Simulation summary

Crystal  Space group  Case  Method  Remark  Substitution energy [eV]
orthorhombic Fe3O4 (ferroferric oxide)  Amm2  zirconium incorporated on the iron sublattice (site 1 of 2), 1 in 18  vdW-DF-cx  doubtful: it includes the strain energy of another functional's geometry  -6.24
Al4HfZr2C6  R3m  Cd substituting for Al (site 2 of 4), 1 in 16  mBEEF  doubtful: it includes the strain energy of another functional's geometry  3.72
Cs2ScCl5  P4/mmm  Zr substituting for Sc, 1 in 4  MACE-MPA-0 (machine-learned potential)  -  1.62
tetragonal USbTe  P4/nmm  selenium incorporated on the tellurium sublattice, 1 in 8  DFT-PBEsol  -  -0.60
monoclinic Zn7Pd2Sc3  C2/m  cadmium incorporated on the palladium sublattice, 1 in 6  DFT-PBEsol  -  0.85
TaW3S2Se6  Pmm2  Te substituting for Se (site 1 of 3), 1 in 12  DFT-HSE06  doubtful: it includes the strain energy of another functional's geometry  0.80
orthorhombic Ga2In2As3Sb  Pmm2  germanium incorporated on the gallium sublattice (next to 4 As), 1 in 8  DFT-HSE06  doubtful  1.58
LuO2  C2/m  Ti substituting for Lu, 1 in 8  PET-OMat-S (machine-learned potential)  -  1.87
monoclinic Nb2PtTe6  C2/m  zirconium incorporated on the niobium sublattice, 1 in 10  rVV10  -  -1.00
Pd5Ag2Te  I4mm  Br substituting for Te, 1 in 4  DFT-HSE06  doubtful: it includes the strain energy of another functional's geometry  2.31
orthorhombic AlHf3N  Cmcm  cadmium incorporated on the hafnium sublattice (14-fold site), 1 in 18  rev-vdW-DF2  doubtful: it includes the strain energy of another functional's geometry  2.69
tetragonal AlPt3  P4/mbm  lutetium incorporated on the platinum sublattice (site 2 of 3), 1 in 24  r²SCAN+D3(BJ)  -  -1.90
monoclinic Al3CoTi4  Cm  platinum incorporated on the cobalt sublattice, 1 in 5  DFT-HSE06  -  -2.22
tetragonal PtRh2Sc  P4/mmm  zirconium incorporated on the scandium sublattice, 1 in 8  DFT-HSE06  doubtful: it includes the strain energy of another functional's geometry  -0.39
hexagonal Au2Nb  P6/mmm  germanium incorporated on the gold sublattice, 1 in 18  SevenNet-l3i5 (machine-learned potential)  -  -0.08
monoclinic IrY2Si  C2  gold incorporated on the iridium sublattice, 1 in 7  DFT-PBEsol  -  0.10
rhombohedral GaIn2As3  R3  hafnium incorporated on the indium sublattice (site 2 of 2), 1 in 8  DFT-PBEsol  -  0.43
tetragonal Cd4AsSe2I  I-42m  antimony incorporated on the selenium sublattice, 1 in 8  PBEsol+D3(BJ)  doubtful: it includes the strain energy of another functional's geometry  1.98
orthorhombic B5N3P2  Imm2  silicon incorporated on the boron sublattice (next to 4 N), 1 in 35  AM05  doubtful: it includes the strain energy of another functional's geometry  1.71
tetragonal Ga3In  P4mm  germanium incorporated on the indium sublattice, 1 in 8  DFT-PBEsol  doubtful  0.27
tetragonal Al2Ga2SrBa  P4mm  lithium incorporated on the gallium sublattice (site 1 of 2), 1 in 8  DFT-PBEsol  -  1.29
orthorhombic ReMo2NbTe8  Pmm2  selenium incorporated on the tellurium sublattice (site 4 of 4), 1 in 32  r²SCAN-L  doubtful: it includes the strain energy of another functional's geometry  -0.54
chi-Co3W  -  silicon incorporated on the cobalt sublattice, 1 in 18  DFT-r2SCAN  -  -0.59
tetragonal NiVLaP2  I-4m2  strontium incorporated on the lanthanum sublattice, 1 in 5  DFT-HSE06  -  0.95